{"compound": "SrIrSn₂", "space_group": "Cmcm", "method": "r2SCAN", "main component Vzz of the EFG tensor at Ir [×10²¹ V/m²]": -9.77, "Ir-site field-gradient asymmetry parameter": 0.16}
{"compound": "V₁₅WFe₄", "space_group": "P4/mmm", "method": "r²SCAN + spin-orbit coupling", "m_orb(W) for M ∥ c [Bohr magnetons]": 0.002, "orbital moment of W for a-axis magnetisation [Bohr magnetons]": -0.001}
{"compound": "glassy Sb₅₉Te₄₁ (at.%)", "method": "r²SCAN with HSE06's shift", "remark": "a learned potential made the glass; this method failed a lab check: Tauc gap, between like materials", "calculated Tauc optical gap [eV]": 0.445}
{"compound": "CdIn4P4S", "space_group": "R3m", "method": "r²SCAN+rVV10", "root-mean-square displacement of sulfur along the c axis at 298 K [angstrom]": 0.103, "u_rms of S perpendicular to c at 298 K [angstrom]": 0.115}
{"compound": "La2O(CN2)2", "space_group": "C2/c", "method": "GW (G0W0 from r²SCAN)", "calculated bandgap energy [eV]": 5.24}
{"compound": "ZrGe/InAlAs₂(001) stack", "method": "r²SCAN with HSE06 band edges", "remark": "this method failed its lab check", "electron Schottky barrier [eV]": 0.47, "hole Schottky barrier [eV]": 0.89}
{"compound": "FrAuNpTe₃", "space_group": "Cmcm", "method": "r²SCAN+rVV10", "main component Vzz of the EFG tensor at Au [×10²¹ V/m²]": -5.23, "Au-site field-gradient asymmetry parameter": 0.23, "Au quadrupolar coupling magnitude [MHz]": 69.2, "position of the highest-frequency peak in the gold NQR spectrum [MHz]": 34.9}
{"compound": "CuAlBr₄ (copper(I) tetrabromoaluminate)", "space_group": "P4̄2c", "system": "valence-band holes", "method": "HSE06 + spin-orbit coupling", "(PF/τ)_max (300 K) [×10¹⁰ W/(m K² s)]": 9.7, "(PF/τ)_max (600 K) [×10¹⁰ W/(m K² s)]": 16, "(PF/τ)_max (900 K) [×10¹⁰ W/(m K² s)]": 16}
{"compound": "cubic PbSe(100) with a tetragonal SnO(001) overlayer", "method": "r²SCAN+rVV10", "interface dipole [eV]": -0.11}
{"compound": "K₂CdP₂O₇", "space_group": "C2/c", "system": "at 300 K", "method": "r2SCAN", "phonon frequency below which 90% of the heat is carried [1/cm]": 362}
{"compound": "Sc₅Sn₃/Ga₂AsSb(001) stack", "method": "r2SCAN", "interfacial energy [J m-2]": -0.66}
{"compound": "Ti8PtAu3", "space_group": "P4/mmm", "method": "r2SCAN", "main component Vzz of the EFG tensor at Pt [×10²¹ V/m²]": -21.9, "Pt-site field-gradient asymmetry parameter": 0.00}
{"compound": "Cu2HgSiS4", "space_group": "Pmn21", "method": "r2SCAN", "Hg quadrupolar coupling magnitude [MHz]": 69.9, "position of the highest-frequency peak in the mercury NQR spectrum [MHz]": 36.4, "Si-site field-gradient asymmetry parameter": 0.42}
{"compound": "monoclinic double perovskite La₂CoFeO₆", "method": "r²SCAN+U", "mh* along b [mₑ]": 0.79, "hole effective mass along the a axis [mₑ]": 0.89, "effective hole mass along the ab-plane normal [mₑ]": 2.6}
{"compound": "CaAl2O4", "space_group": "P21/c", "system": "Ca on Al's site, site 4e at 0.3 0.1 0.89, in the growth that favours it most", "method": "r²SCAN with HSE06 band edges", "formation energy in the +1 charge state with the Fermi level at the valence band maximum [eV]": 1.25}
{"compound": "Zn₂FeIrO₆", "space_group": "P2₁/c", "system": "193Ir Mössbauer effect", "method": "r2SCAN", "Ir quadrupole splitting [mm/s]": -2.28, "main component Vzz of the EFG tensor at Ir [×10²¹ V/m²]": -12.9, "Ir-site field-gradient asymmetry parameter": 0.96}
{"compound": "BaCaAu2Sn2", "space_group": "P-3m1", "system": "197Au Mössbauer spectrum", "method": "r2SCAN", "Au quadrupole splitting [mm/s]": 2.25, "main component Vzz of the EFG tensor at Au [×10²¹ V/m²]": 21.2, "Au-site field-gradient asymmetry parameter": 0.00}
{"compound": "alpha-quartz GeO2", "space_group": "P3121", "system": "vacancy of O next to a vacancy of O", "method": "HSE06", "association energy ((V_O–V_O)[1-] formed from V_O[0] + V_O[0] + e⁻, energy released on pairing) [eV]": 0.39, "association energy ((V_O–V_O)[2-] formed from V_O[0] + V_O[0] + 2 e⁻, energy released on pairing) [eV]": 0.46}
{"compound": "Mn₂CoGaC", "space_group": "P4/mmm", "method": "r²SCAN + spin-orbit coupling", "m_orb(Mn) for M ∥ c [Bohr magnetons]": 0.012, "m_orb(Ga) for M ∥ c [Bohr magnetons]": -0.002, "orbital moment of Mn for a-axis magnetisation [Bohr magnetons]": 0.014, "orbital moment of Ga for a-axis magnetisation [Bohr magnetons]": -0.002}
{"compound": "FeNiPdPt", "space_group": "I4̄m2", "method": "r2SCAN", "main component Vzz of the EFG tensor at Pt [×10²¹ V/m²]": 3.99, "Pt-site field-gradient asymmetry parameter": 0.00}
{"compound": "TaMoIr₂", "space_group": "I4/mmm", "method": "r2SCAN", "Mo quadrupolar coupling magnitude [MHz]": 1.69, "position of the highest-frequency peak in the molybdenum NQR spectrum [MHz]": 0.508, "main component Vzz of the EFG tensor at Ir [×10²¹ V/m²]": 3.57, "Ir-site field-gradient asymmetry parameter": 0.00, "Ir quadrupolar coupling magnitude [MHz]": 70.4, "position of the highest-frequency peak in the iridium NQR spectrum [MHz]": 35.2}
{"compound": "Ba3PtGa3", "space_group": "C2/m", "method": "r2SCAN", "main component Vzz of the EFG tensor at Pt [×10²¹ V/m²]": 16.0, "Pt-site field-gradient asymmetry parameter": 0.60}
{"compound": "Fe₂Co₃", "space_group": "I4/mmm", "method": "r²SCAN + spin-orbit coupling", "m_orb(Fe) for M ∥ c [Bohr magnetons]": 0.052, "orbital moment of Fe for a-axis magnetisation [Bohr magnetons]": 0.052}
{"compound": "Cd2OS", "space_group": "I-42d", "method": "GW (G0W0 from r²SCAN)", "calculated bandgap energy [eV]": 1.48}
{"compound": "LaAuSb₂", "space_group": "P4/nmm", "method": "HSEsol", "bulk modulus [GPa]": 78}
{"compound": "BaTaF₇", "space_group": "Pa3̄", "system": "tantalum-site tungsten (W_Ta), in the growth that favours it most", "method": "r²SCAN with HSE06 band edges", "defect formation energy E^f for a mid-gap Fermi level [eV]": -1.14}
{"compound": "HfIrAl₂", "space_group": "Cmcm", "method": "r2SCAN", "Ir quadrupolar coupling magnitude [MHz]": 317, "position of the highest-frequency peak in the iridium NQR spectrum [MHz]": 162}
{"compound": "Lu4Hf3O12", "space_group": "P-1", "system": "Nb on Hf's site, site 1a at 0 0 0", "method": "r²SCAN with HSE06 band edges", "emission linewidth at room temperature for hole capture by the 0 charge state [eV]": 0.69}
{"compound": "Fe₂Ni₈Pd", "space_group": "C2/m", "method": "r²SCAN + spin-orbit coupling", "Fe orbital moment for magnetization along the b axis [Bohr magnetons]": 0.054, "Pd orbital moment for magnetization along the b axis [Bohr magnetons]": 0.025, "Fe orbital moment for magnetization along [−0.52 0 1] [Bohr magnetons]": 0.055, "Pd orbital moment for magnetization along [−0.52 0 1] [Bohr magnetons]": 0.022}
{"compound": "KNaLaNbO5", "space_group": "P4/nmm", "system": "Na vacancy", "method": "r²SCAN with HSE06 band edges", "(3+/2+) defect level above the top of the valence band [eV]": 0.67, "(3+/2+) defect level below the bottom of the conduction band [eV]": 4.40}
{"compound": "tetragonal cadmium diphosphide", "system": "valence-band holes", "method": "HSE06 + spin-orbit coupling", "S at carrier concentration 1e+18 cm⁻³ and T = 300 K [μV/K]": 599, "S at carrier concentration 1e+19 cm⁻³ and T = 300 K [μV/K]": 403, "S at carrier concentration 1e+20 cm⁻³ and T = 300 K [μV/K]": 219, "S at carrier concentration 1e+21 cm⁻³ and T = 300 K [μV/K]": 75}
{"compound": "IrSn₂/AlGaN₂(101̄0) stack", "method": "r2SCAN", "interfacial energy [J m-2]": 1.86}